Computed values

Crystal, Space group, Case, Theory, Remark, Binding energy (positive if they attract) (v_Hf(-4) + v_O(0) → v_Hf–v_O(-4)) [eV]
HfSiO4, I41/amd, vacancy of Hf next to a vacancy of O, PBE0, v_Hf–v_O(-4) may not be converged; v_Hf(-4) may not be converged, 0.89